Simulation summary

When Hf3ZrFe4 intermetallic (P4/mmm) is calculated with hybrid DFT (HSE06) (remark: doubtful), the density of states within about 0.2 eV of the Fermi level is 0.129 states/eV per atom. We ran DFT (PBEsol) on the (100) surface of YFeCrSi2 (I-4m2) (7.7 Å film) and found that its density of states within about 0.2 eV of the Fermi level is 0.704 states/eV per atom, its spin polarisation near the Fermi level is -9.64 % and its largest spin moment on one atom is 2.433 μB. When a (11-20) slab of magnesium vanadium nitride MgVN2 (R-3m) (7.2-Å-thick slab) is calculated with DFT (r2SCAN), the density of states within about 0.2 eV of the Fermi level is 0.212 states/eV per atom, the spin polarisation near the Fermi level is 65.44 % and the largest spin moment on one atom is 0.898 μB. When a (001) slab of Mg6Pt5Ag intermetallic (P2/m) (13.7-Å-thick slab) is calculated with DFT (PBEsol), the density of states within about 0.2 eV of the Fermi level is 0.287 states/eV per atom. We ran DFT (r2SCAN) on the (001) surface of WRh2 (I41/amd) (22.9 Å film) and found that its density of states within about 0.2 eV of the Fermi level is 0.719 states/eV per atom. When the (11-20) surface of VZrCN (R-3m) (6.2 Å film) is calculated with hybrid DFT (HSE06), the density of states within about 0.2 eV of the Fermi level is 0.393 states/eV per atom. When the (001) surface of Au2Ag3 (Immm) (14.3 Å film) is calculated with DFT (LDA), the density of states within about 0.2 eV of the Fermi level is 0.276 states/eV per atom. We ran HISS on Fe2PtPd (P4/mmm) (remark: doubtful: the run may have ended in a false, metastable or unconverged electronic or spin state) and found that its density of states within about 0.2 eV of the Fermi level is 0.331 states/eV per atom, its spin polarisation near the Fermi level is -41.75 % and its largest spin moment on one atom is 3.481 μB. We ran HISS on the (010) surface of NiGeP3 (Cc) (21.1 Å film) and found that its density of states within about 0.2 eV of the Fermi level is 0.210 states/eV per atom. When a (110) slab of Nb2MoZn intermetallic (P4/mmm) (6.9-Å-thick slab) is calculated with TASK, the density of states within about 0.2 eV of the Fermi level is 0.783 states/eV per atom. When a (110) slab of MgSc3Pd2 intermetallic (P4/mmm) (11.9-Å-thick slab) is calculated with hybrid DFT (HSE06), the density of states within about 0.2 eV of the Fermi level is 0.641 states/eV per atom. We ran DFT (PBEsol) on a (10-10) slab of tantalum nickel silicide TaNiSi (P-62m) (15.9-Å-thick slab) and found that its density of states within about 0.2 eV of the Fermi level is 0.780 states/eV per atom. We ran WC on the (100) surface of LaRh2Si2 (I4/mmm) (6.1 Å film) and found that its density of states within about 0.2 eV of the Fermi level is 0.734 states/eV per atom. We ran DFT (r2SCAN) on the (001) RuGeSi surface (P4/nmm) (5.4-Å-thick slab) and found that its density of states within about 0.2 eV of the Fermi level is 0.500 states/eV per atom. When a (100) slab of Nb6VPd intermetallic (I4/mmm) (11.4-Å-thick slab) is calculated with SG4, the density of states within about 0.2 eV of the Fermi level is 1.104 states/eV per atom. We ran DFT (LDA) on a (010) slab of yttrium tungsten oxide YWO4 (C2/c) (16.4-Å-thick slab) and found that its density of states within about 0.2 eV of the Fermi level is 0.522 states/eV per atom. We ran hybrid DFT (HSE06) on a (100) slab of TaNi4Ga intermetallic (C2/m) (6.4-Å-thick slab) and found that its density of states within about 0.2 eV of the Fermi level is 0.385 states/eV per atom. We ran v2-sregTM on the (101) surface of Sc2Ge (P4/nmm) (10.6 Å film) and found that its density of states within about 0.2 eV of the Fermi level is 1.307 states/eV per atom. We ran DFT (LDA) on a (001) slab of zirconium tungsten silicide ZrWSi (thickness ≈ 8 Å, indices referred to the ordered cell, Ta substituted for the outermost Zr) and found that its density of states within about 0.2 eV of the Fermi level is 0.644 states/eV per atom. We ran DFT (r2SCAN) on a (110) slab of BaYPt2 intermetallic (P4/mmm) (7.5-Å-thick slab) (remark: doubtful) and found that its density of states within about 0.2 eV of the Fermi level is 0.546 states/eV per atom. We ran HSE12s on a (100) slab of yttrium scandium zirconium antimonide YSc2ZrSb2 (I4mm) (6.2-Å-thick slab) and found that its density of states within about 0.2 eV of the Fermi level is 0.747 states/eV per atom. We ran HISS on Ti2CSb (R-3m) and found that its density of states within about 0.2 eV of the Fermi level is 0.639 states/eV per atom and its mean Fermi velocity is 4.867 10⁵ m/s. We ran DFT (r2SCAN) on a (101) slab of hafnium silicide Hf3Si2 (P4/mbm) (8.0-Å-thick slab) and found that its density of states within about 0.2 eV of the Fermi level is 0.727 states/eV per atom. When a (101) slab of Ru2CuAl3 intermetallic (P4/mmm) (11.4-Å-thick slab) is calculated with r2SCAN+SOC, the density of states within about 0.2 eV of the Fermi level is 0.399 states/eV per atom. When the (111) surface of Sr (Im-3m) (5.4 Å film) is calculated with DFT (r2SCAN), the density of states within about 0.2 eV of the Fermi level is 1.349 states/eV per atom. We ran DFT (PBEsol) on the (11-20) TiMo2SiC4 surface (P3m1) (5.0-Å-thick slab) and found that its density of states within about 0.2 eV of the Fermi level is 0.403 states/eV per atom. When the (110) rock-salt indium arsenide surface (16.0-Å-thick slab) is calculated with v2-sregTM, the density of states within about 0.2 eV of the Fermi level is 0.551 states/eV per atom. When a (11-20) slab of potassium magnesium cobalt hydride K2MgCoH6 (P-3m1) (5.7-Å-thick slab) is calculated with SG4, the density of states within about 0.2 eV of the Fermi level is 0.451 states/eV per atom. We ran DFT (r2SCAN) on the niobium nickel arsenide Nb2NiAs (P2_1/m) and found that its density of states within about 0.2 eV of the Fermi level is 0.583 states/eV per atom. We ran DFT (PBEsol) on a (11-20) slab of strontium lanthanum zinc silicide SrLaZn2Si2 (thickness ≈ 8 Å, indices referred to the ordered cell, Ce substituted for the outermost La) and found that its density of states within about 0.2 eV of the Fermi level is 1.044 states/eV per atom, its spin polarisation near the Fermi level is 46.74 % and its largest spin moment on one atom is 0.755 μB. When the (001) surface of ScFeGe (I4/mmm) (12.5 Å film) is calculated with DFT (PBEsol) (remark: doubtful), the density of states within about 0.2 eV of the Fermi level is 0.414 states/eV per atom, the spin polarisation near the Fermi level is -12.12 % and the largest spin moment on one atom is 0.270 μB. When the (100) surface of Ni5Al3 (Pbam) (4.9 Å film) is calculated with BLYP, the density of states within about 0.2 eV of the Fermi level is 0.742 states/eV per atom.